Simulation summary

compound & symmetry & case & theory & remark & result & measured \\
\hline
Fe9Al & No. 123 & - & r²SCAN & - & maximum local moment m_max 2.84 Bohr magnetons; magnetic polarization J 2.28 T; magnitude of the spin polarisation P at the Fermi energy 48 %; magnetic energy difference ΔE = E_other − E_FM (lowest-energy other order) 8 meV per magnetic atom & - \\
Ni7Si16 & No. 225 & nonmagnetic calculation & r²SCAN & - & formation energy from the elements -0.3 eV per atom & - \\
h-magnesia & No. 194 & Cu interstitial (Cu_i) & the study of a defect (r²SCAN, against HSE06's band edges, with one trapped carrier's self-interaction removed) & - & ΔE_f of the defect at midgap under optimal growth conditions for its formation 3.66 eV; Cu_i formation energy (E_F at midgap, elemental Cu reference) 3.66 eV & - \\
BiV3O9 & No. 20 & (130) facet & r²SCAN & - & surface energy per unit area 0.3 J m-2 & - \\
BaSnTe2 & No. 166 & - & r²SCAN+rVV10 & - & V/N 38 Å3/atom & - \\
MnNi2Ga4 & No. 166 & - & r²SCAN & - & net magnetic moment μ 0.0 μB/atom & - \\
CsKSn2O3 & No. 166 & - & HSE06 with spin-orbit coupling & - & calculated bandgap energy 1.8 eV & - \\
Hf2Ti5Al13 & No. 123 & - & r²SCAN & the magnetic order is undecided & maximum local moment m_max 0.47 Bohr magnetons; magnetic polarization J 0.04 T; magnitude of the spin polarisation P at the Fermi energy 3 %; magnetic energy difference ΔE = E_other − E_FM (lowest-energy other order) 1 meV per magnetic atom & - \\
W2ReFeB3 & No. 63 & (131) facet & r²SCAN & - & surface energy per unit area 2.8 J m-2 & - \\
Zn3Sn3As2P4 & No. 122 & - & r²SCAN+rVV10 & - & shallow-donor binding energy in the hydrogenic effective-mass approximation 5.6 meV; orbit radius of a donor electron in the hydrogenic model 94.9 Å; static dielectric constant for point-charge screening 13.5 & - \\
Lu3NiRh2 & No. 123 & - & r²SCAN & - & V/N 18 Å3/atom & - \\
Sr4AsTe2Br & No. 139 & - & r²SCAN+rVV10 & - & formation energy from the elements -1.9 eV per atom & - \\
LiNiVO4 & P4122 & - & r²SCAN+U & - & ρ_calc 4.36 g/cc; formation energy ΔE_cp relative to the most competing phases -7 meV per atom & LiNiVO4 (spinel, Fd-3m): density 4.328 g/cm³ (X-ray density) \\
Ba5In3HfTa3O18 & No. 12 & - & r²SCAN & - & V/N 14 Å3/atom & - \\
Cu3PSe2S2 & No. 5 & - & r²SCAN & - & modulus of rigidity (G) 33 GPa; elastic modulus (E) 88 GPa & - \\
Heusler Ni2TiGa & Fm-3m & interstitial C & r²SCAN & - & interstitial carbon binding energy -1.57 eV; relaxation volume of one C interstitial 9.1 Å3; change in total cell magnetisation on addition of one carbon atom 0.00 Bohr magnetons & - \\